Computed values

rhombohedral ordered Sc0.5In0.5N (R-3m) was studied in DFT-LDA, where its a-axis lattice constant equals 3.227 angstrom, its c-axis lattice parameter equals 15.43 angstrom, its crystal density equals 6.724 g/cc, its ⟨dNN⟩ equals 2.246 angstrom and its shortest interatomic distance involving In equals 2.302 angstrom.
V12AlSn3 (Pmmm) was studied in DFT (PBE), where its a-axis lattice constant equals 4.900 angstrom, its b-axis length equals 4.975 angstrom and its c-axis lattice parameter equals 9.819 angstrom.